Calculated properties

Crystal, Symmetry, Method, Remark, net spin moment [μB/atom], expt.
Ca6YMn(BO3)6, P-1, r²SCAN+U, the magnetic order is undecided, 0.12, -
trigonal Pb₂GeTeSe₂, "P3m1, no. 156", r²SCAN+rVV10, -, 0.00, -
tetragonal Ba₃Mo₂O₇, "I4/mmm, no. 139", PBE0, -, 0.00, -
HfTaSe4, P3m1, r2SCAN meta-GGA, the magnetic order is undecided, 0.13, -
trigonal TiVSnC, "P3̄m1, no. 164", r2SCAN meta-GGA, -, 0.00, -
Rh2MnPb, Fm-3m, r2SCAN meta-GGA, -, 1.26, saturation moment per atom 1.03 μB (L2_1)
cubic V₄W₃Al, "Im3̄m, no. 229", r2SCAN meta-GGA, -, 0.00, -
LiNbO3-type ZnTiO₃, -, vdW-DF3-opt2, -, 0.00, -
monoclinic Ag₂HgSiSe₂S₂, "C2, no. 5", r2SCAN meta-GGA, -, 0.00, -
monoclinic TiTa₂Se₄, "C2/m, no. 12", r²SCAN+rVV10, the magnetic order is undecided, 0.19, -
FeTiTaO6, P42nm, r²SCAN+U, -, 0.00, -
SrB4O7, Pmn21, r2SCAN meta-GGA, -, 0.00, -
rhombohedral BaNi₃V₂O₈(OH)₂, "R3̄m, no. 166", r²SCAN+U, -, 0.00, -
monoclinic NaPH₂, "C2/c, no. 15", r²SCAN+rVV10, -, 0.00, -
monoclinic Na₄Cu₃FeO₈, "C2/m, no. 12", r²SCAN+U, the magnetic order is undecided, 0.31, -
triclinic Cu₂Zn₃Sb₄O₁₆, "P1, no. 1", r²SCAN+U, -, 0.00, -
tetragonal BaPdSn₃, "I4mm, no. 107", r2SCAN meta-GGA, -, 0.00, -
orthorhombic BaCa₂UN₄, "Fmm2, no. 42", r2SCAN meta-GGA, -, 0.00, -
cubic PdSnSe, "P2₁3, no. 198", r2SCAN meta-GGA, -, 0.00, -
orthorhombic Nb₆InC₄, "Cmcm, no. 63", r2SCAN meta-GGA, -, 0.00, -
Pb5Zr2Ti3O15, Cm, r2SCAN meta-GGA, -, 0.00, -
cubic DyGa₃, "Pm3̄m, no. 221", r2SCAN meta-GGA, 4f moments left out, 0.00, -
tetragonal Sc₂BiSe, "I4₁/amd, no. 141", r2SCAN meta-GGA, -, 0.00, -
orthorhombic LiNiMnO₄, "Imma, no. 74", r2SCAN meta-GGA, -, 0.14, -